At the harmonic transition-state theory on r2SCAN+rVV10//rev-vdW-DF2 level, Mo(CO)₂(NO)* → Mo(CO)(NO)* + CO* on Mo(110) (remark: the same calculation in rev-vdW-DF2 missed its lab check on barriers; the barrier may be far too high, as the path may not begin at the reactant's lowest pose) shows a log10 k_f(200 °C) in s⁻¹ of 7.3, a log10 k_f(300 °C) in s⁻¹ of 8.3, a log10 k_f(400 °C) in s⁻¹ of 9.1 and a log10 of the reverse reaction rate per site in s⁻¹ at unit coverages and 300 °C of 8.0.

According to harmonic transition-state theory on r2SCAN+rVV10//rev-vdW-DF2, the reaction Ru(EtCp)(dmpd)* → Ru(EtCp)* + dmpd* on Ru(0001) precovered with 10.1 H per nm² (1.59 nm² cell, dmpd: 2,4-dimethylpentadienyl) (remark: the same calculation in rev-vdW-DF2 missed its lab check on clean surfaces' barriers; the search may have missed a lower arrangement of the layer; only an estimate, as no saddle converged; may be too fast, as any rise to the separated fragments isn't counted; further bonds break past the saddle) has a log10 k_f(200 °C) in s⁻¹ of 7.4, a log10 k_f(300 °C) in s⁻¹ of 8.4 and a log10 k_f(400 °C) in s⁻¹ of 9.1.